Simulation summary

| formula | theory | remark | electron barrier [eV] | hole barrier [eV] |
|---|---|---|---|---|
| P-3m1 PdTe2(0001) on Pbcm PbO(100) | r2SCAN+rVV10 with HSE06 band edges | this method failed a lab check: a barrier's change between two metals on one substrate | 1.73 | 1.17 |